{"formula": "Hf5TiC5 (hafnium titanium carbide)", "sg": "C2/m", "case": "B in an interstitial position", "xc": "DFT-r2SCAN", "binding energy of a single interstitial B atom [eV]": 1.38, "relaxation volume of one B interstitial [Å3]": 4.3, "change in total magnetic moment of the cell on adding one B atom [Bohr magnetons]": 0.00}
{"formula": "IrO3", "sg": "R-3c", "xc": "DFT-r2SCAN", "remark": "with most of the surface rearranged", "elongation of the equilibrium crystal shape": 1.12, "Wulff shape flatness": 1, "fractional area of the dominant set of symmetry-equivalent faces on the Wulff polyhedron [%]": 51, "area-weighted mean surface energy from the Wulff construction [J m-2]": 1.01, "nanoparticle formation energy (size 5 nm) [eV/atom]": -0.522, "particle sphericity from the Wulff construction": 0.93}
{"formula": "Ba12CuRu3O28 (barium copper ruthenium oxide)", "sg": "P1", "xc": "DFT-r2SCAN", "remark": "the magnetic order is undecided", "maximum on-site magnetic moment [Bohr magnetons]": 0.86, "saturation magnetic polarisation Js [T]": 0.05, "ferromagnetic stabilization energy relative to the lowest competing magnetic order [meV per magnetic atom]": 1}
{"formula": "wurtzite InSb", "sg": "P63mc", "case": "interstitial In", "xc": "the study of a defect (r²SCAN+rVV10, against HSE06's band edges)", "defect formation energy E_f (EF at midgap, most favorable chemical potentials) [eV]": 0.84, "midgap interstitial formation energy E_form relative to the elemental phase [eV]": 0.84}
{"formula": "CdTi2O5 (cadmium titanium oxide)", "sg": "Cmcm", "xc": "DFT-HSE06", "computed energy gap [eV]": 4.23}
{"formula": "MgRuO4 (magnesium ruthenium oxide)", "sg": "I4_1md", "case": "face: (1 0 0)", "xc": "the study of a magnetic slab (r²SCAN)", "increase in the most magnetic element's local moment at the surface [Bohr magnetons]": -0.57}
{"formula": "Be2GeSiN4", "sg": "I-4", "xc": "r²SCAN+rVV10", "magnetic moment [μB/atom]": 0.00}
{"formula": "LaPt5Sn3", "sg": "Cmcm", "xc": "DFT-r2SCAN", "magnetic moment [μB/atom]": 0.00}